First-principles data

r2SCAN meta-GGA predicts that a Ba substitutional on Y (BaY) (site 2 of 2) in Y2ScInN4 (Cm, no. 8) (25% Ba) has a lattice constant a of 11.30 Å, a lattice constant b of 3.380 Å, a lattice constant c of 6.047 Å, a mean distance from the doped site to its 6 nearest neighbours of 2.635 Å and a change in volume per atom of 7.196 %.
DFT (PBEsol) predicts that SnGeSSe (R3m, no. 160) has a lattice constant a of 3.977 Å, a lattice constant c of 19.86 Å, a density of 5.537 g/cm³, a mean distance to the nearest neighbour of 2.728 Å and a shortest distance between two atoms of 2.704 Å.